First-principles data

DFT (r2SCAN) predicts that TiN [Fm-3m] (in shear on (111) along [1-10], other stresses relaxed) (remark: past the first instability in r2SCAN) has a normal strain εn across the shear plane at γ = 21% of 4.1 %, a normal strain εn across the shear plane at γ = 24.5% of 5.4 % and a normal strain εn across the shear plane at γ = 28% of 6.9 %. r2SCAN+rVV10 predicts that an orthorhombic (Pca2_1) Hf0.5Zr0.5O2(111) ferroelectric capacitor with Ru(0001) electrodes at zero bias (6 cation planes thick, ordered alloy, hcp Ru strained to fit the film, abrupt single-domain model, polarization counted from cubic fluorite, with Sr in place of all the outermost cations and 1 O removed for each outermost cation at its top interface, polarized toward the top interface) (remark: not checked against measurements; rough, as the potential in the film isn't linear) has an out-of-plane electric field in the film (negative when opposite to the polarization) of 6.9 MV/cm. DFT (r2SCAN) gives O interstitial near the amorphous HfO2/amorphous In2O3 interface (charge-dependent bonding (0: 3 Hf + 1 O, -2: 3 Hf), 3.0 Å within a-HfO2 from interface 2) (remark: one site in one model; the same calculation in HSE06 missed its lab check) an ε(0/-2) − E_VBM, a-In2O3 of 1.07 eV. HSE06 ΔSCF on r2SCAN geometries gives the silicon–beryllium complex (Si_Al–Be_Al) in wurtzite aluminum nitride (charge 0, atom: Si with 4 N at 1.74 to 1.80 Å, part of the defect) (remark: such values missed their lab check; the frozen core may make Si's shifts 10 to 20% too large) a Si 2p core-level binding energy shift relative to substitutional Si on the Al site in charge state +1 of -0.68 eV. r2SCAN-D4//ωB97X-D3(BJ) predicts that the gas-phase protolysis Ru(MeCp)2 + CH3OH → Ru(CH3O)(MeCp) + MeCpH (MeCpH: 1-methylcyclopentadiene) (remark: the same calculation in ωB97M-V missed its lab check on activation energies; the saddle lies below the separated products) has an activation enthalpy ΔH‡ at 298 K for the singlet pathway from isolated reactants of 158.6 kJ mol⁻¹. PBEsol on HSE06 geometries predicts that an osmium substitutional on gallium (Os_Ga) in wurtzite gallium nitride [P6_3mc] (charge 0, spin 1/2, about Cs symmetry, nucleus: N with 3 Ga at 1.93 to 1.96 Å and 1 Os at 1.98 Å, 1.98 Å from the atom with the most spin) has an isotropic ¹⁴N hfcc of 1.30 MHz, a dipolar hyperfine coupling T of ¹⁴N (A∥ = A_iso + 2T) of 3.08 MHz, a ¹⁴N nuclear quadrupole coupling constant of -0.59 MHz and a Voronoi spin population of the atom of 0.061 electrons. DFT (r2SCAN) predicts that a gold substitutional on zinc (Au_Zn) in Zn4SeS3 [P-43m] (alloy with an ordered atomic arrangement) has a QTAIM charge of the Au atom with the defect in the -1 charge state of 0.11 e. RPBE on r2SCAN geometries predicts that dissolved Ir in HfC [Fm-3m] (rich limits set by the pure elements or spontaneous vacancies, ignoring other compounds) (remark: the same calculation in r2SCAN missed its lab check) has a Q (V_Hf mechanism, equilibrium, Hf-rich, from the most stable site) of 11.30 eV, an activation energy for C-vacancy-mediated diffusion at equilibrium under Hf-rich conditions, referenced to the most stable site of 3.33 eV, an activation energy for Hf-vacancy-mediated diffusion at equilibrium under C-rich conditions, referenced to the most stable site of 10.18 eV and a Q (V_C mechanism, equilibrium, C-rich, from the most stable site) of 6.69 eV.